| Compound | Space group | Case | Method | Remark | Axial ⁹¹Zr hyperfine coupling b (A∥ = a + 2b) [MHz] |
|---|---|---|---|---|---|
| monoclinic ZrO2 | P21/c | Al on Zr's site next to C on O's site, charge +2, spin 1/2, on the O site with 3 Zr at a mean 2.09 Å, about C1 symmetry, nucleus: Zr with 7 O at 2.03 to 2.36 Å, 3.41 Å from the atom with the most spin | PBEsol on HSE06 geometries | the isotropic part lacks core polarization | -1.24 |
| HfZrO4 (hafnium zirconate) | Pc, No. 7 | complex formed by La at the Zr position and Ta at the Hf position, polar orthorhombic phase, Hf and Zr in alternate (001) planes, charge -1, spin 1/2, about C1 symmetry, nucleus: Zr with 7 O at 2.04 to 2.26 Å, 3.45 Å from the atom with the most spin | r2SCAN on HSE06 geometries | hardly checked against measurements for such a metal; the isotropic part lacks core polarization; in a test radical the isotropic part was over 25% off the all-electron value | -0.55 |